Simulation summary

Formula & Space group & System & observed & Method & Calculated VBM–CBM gap [eV] \\
\hline
GaBS3 & R-3c & - & - & HSE06 & 0.8 \\
Ti$_{3}$N$_{2}$ & #12 & no spin & - & r2SCAN & 0.0 \\
Ag$_{3}$NSeO$_{3}$ & #161 & - & - & DD-r2SCANH with spin-orbit coupling & 2.6 \\
Sc3Ga5O12 & Ia-3d & - & - & G0W0 with spin-orbit coupling & 6.3 \\
Au2Sn2O3 & P4/nmm & - & - & r2SCAN+rVV10 & 0.0 \\
MgSiF$_{6}$ & #148 & - & - & DD-r2SCANH & 15.0 \\
GaNbMoO7 & Cm & no spin & - & r2SCAN+rVV10 & 1.2 \\
γ-Bi$_{2}$WO$_{6}$ & - & - & - & G0W0 with spin-orbit coupling & 3.8 \\
K$_{3}$RhO$_{2}$ & #62 & - & - & HSE06 & 3.2 \\
KGaTe$_{2}$ & #122 & - & - & HSE06 & 2.2 \\
Mn6W2O9 & P-31m & - & - & r2SCAN+U & 2.0 \\
BaCuGaP$_{2}$ & #156 & - & - & r2SCAN & 0.0 \\
Cu$_{2}$Hg$_{2}$SiSe$_{5}$ & #164 & - & - & r2SCAN+rVV10 & 0.0 \\
Co$_{8}$Ge & #139 & - & - & PBEsol & 0.0 \\
LiYTeSe & #160 & - & - & HSE06 & 1.8 \\
Li4MgMnN4 & Pmmn & - & - & r2SCANh & 0.9 \\
Ba$_{3}$V$_{4}$Ag$_{3}$ & #51 & - & - & r2SCAN & 0.0 \\
CrBi3As & P-1 & - & - & r2SCAN+rVV10 & 0.0 \\
Bi$_{4}$Fe$_{2}$O$_{9}$ & #7 & - & - & r2SCAN+U & 2.3 \\
Hf$_{2}$TaC & #2 & - & - & r2SCAN & 0.0 \\
Rb3AsTeS3 & Pnma & - & - & HSE06 & 2.7 \\
Nb$_{4}$Si & #11 & - & - & r2SCAN & 0.0 \\
theta-Al$_{2}$O$_{3}$ & #12 & - & band gap = 7.4 eV (θ) & r2SCAN+U & 5.5 \\
K$_{2}$Si$_{2}$O$_{5}$·10H$_{2}$O & #5 & - & - & HSE06 & 6.6 \\
CaCoCrWSe$_{6}$ & #1 & - & - & r2SCAN & 0.3 \\
TaW$_{2}$Ge & #86 & - & - & r2SCAN & 0.0 \\
K$_{3}$Ni$_{3}$GeTa$_{3}$O$_{17}$ & #156 & - & - & HSE06 & 2.3 \\
YSn$_{2}$O$_{3}$F & #44 & - & - & HSE06 & 1.5 \\
HfTi10MnB24 & Cmmm & - & - & r2SCAN & 0.0 \\
rocksaline MgWN$_{2}$ & - & - & - & HSE06 & 1.6 \\
RhTaO$_{4}$ & #109 & - & - & DD-r2SCANH with spin-orbit coupling & 2.6 \\
MgSe & #129 & - & MgSe (zinc blende, F-43m): band gap = 4.05 eV (300 K) & DD-RSH-CAM with spin-orbit coupling & 3.8 \\